DFT results

Within r2SCAN, NaHoIn7 (P4/mmm) (remark: 4f moments left out) is found to have a magnetic moment of 0.0 Bohr magnetons per atom. Within RPBE, S-MgCuAl₂ (compare: elements) is found to have an Eg (RPBE) of 0.00 eV. ordered Cs₀.₂₅Li₀.₇₅Cl (No. 119) was studied in r2SCAN, where its magnetic moment equals 0.0 Bohr magnetons per atom. Al1 H1 Si1 Sr1 (No. 156) (temperature: 600, doping: 20) was studied in a relaxation time of 10 fs in r2SCAN with spin-orbit coupling, where its n-type PF_max (600 K, τ = 10 fs) equals 44.3 μW/(cm K²) and its (S²σ)_max for hole doping (CRTA, τ = 10 fs, T = 600 K) equals 24.3 μW/(cm K²). Within r2SCAN, Ti₂O (dititanium oxide) (No. 58) is found to have a calculated density of 5.14 g/cm^3, an E_compound − E_competing phases of 12 meV/atom, a cohesion energy of 6.04 eV per atom and a D(EF) of 0.29 per eV per atom. Experiment gives Ti2O (hexagonal, P-3m1) a density of 5 g/cm³ (X-ray density). ordered K₀.₅Na₀.₅AsTe₂ (No. 1) was studied in r2SCAN+rVV10, where its calculated density equals 4.28 g/cm^3, its E_compound − E_competing phases equals 74 meV/atom and its cohesion energy equals 2.70 eV per atom. I1 O3 Sb2 Tl1 (No. 146) was studied in r2SCAN with spin-orbit coupling, where its linear spin-splitting coefficient at the valence band maximum (r2SCAN) equals 0.18 eV Å and its valley splitting at the valence band maximum (r2SCAN) equals 0.000 meV. TlBr₃ (thallium tribromide) (No. 166) was studied in r2SCAN+rVV10, where its magnetic moment equals 0.0 Bohr magnetons per atom. Ca1 Cd1 Mg1 (No. 74) was studied in r2SCAN, where its calculated VBM–CBM gap equals 0.0 eV. TiSnO4 (Cmmm) was studied in r2SCAN, where its formation energy equals -2.6 eV per atom. Ca1 Ge12 Pt4 (No. 204) was studied in a learned potential, Reuss's bound at 300 K, on a structure that the potential relaxed and DFT didn't, where its Reuss-averaged bulk modulus BR at 300 K (ML potential) equals 112.8 GPa. Li2MgSnTe4 (I-42m) was studied in r2SCAN+rVV10, where its formation energy equals -0.8 eV per atom.